{"formula": "Y3CO", "sg": "C2/m, No. 12", "case": "spin-orbit: if heavy", "xc": "isotropic Eliashberg theory in r²SCAN", "superconducting temperature by isotropic Eliashberg theory in r2SCAN, with any correction for spin-orbit coupling [K]": 0.0}
{"formula": "NbBe2C2", "sg": "P-3m1", "case": "spin-orbit: if heavy", "xc": "isotropic Eliashberg theory in r²SCAN", "superconducting temperature by isotropic Eliashberg theory in r2SCAN, with any correction for spin-orbit coupling [K]": 5.6}
{"formula": "ScHf4MoTc2O", "sg": "P4/mmm, No. 123", "case": "spin-orbit: if heavy", "xc": "Eliashberg theory (on r²SCAN's linear response, with PBEsol's spin-orbit correction)", "superconducting temperature by isotropic Eliashberg theory in r2SCAN, with any correction for spin-orbit coupling [K]": 4.2, "superconducting temperature by anisotropic Eliashberg theory in r2SCAN, with any correction for spin-orbit coupling [K]": 4.9, "electron-phonon coupling λ": 0.68, "logarithmic mean energy of the phonons that couple [meV]": 15.7, "Sommerfeld coefficient γ in r2SCAN, with any correction for spin-orbit coupling [mJ/(mol K²)]": 26.57, "London penetration depth without defects in r2SCAN, with any correction for spin-orbit coupling [nm]": 59}
{"formula": "Hf2ZrTcO", "sg": "P4/mmm, No. 123", "case": "spin-orbit: if heavy", "xc": "Eliashberg theory (on r²SCAN's linear response, with PBEsol's spin-orbit correction)", "superconducting temperature by isotropic Eliashberg theory in r2SCAN, with any correction for spin-orbit coupling [K]": 5.3, "superconducting temperature by anisotropic Eliashberg theory in r2SCAN, with any correction for spin-orbit coupling [K]": 12.0, "electron-phonon coupling λ in r2SCAN, with any correction for spin-orbit coupling": 0.76, "logarithmic mean energy of the phonons that couple in r2SCAN, with any correction for spin-orbit coupling [meV]": 15.2, "Sommerfeld coefficient γ in r2SCAN, with any correction for spin-orbit coupling [mJ/(mol K²)]": 10.35, "London penetration depth without defects in r2SCAN, with any correction for spin-orbit coupling [nm]": 58}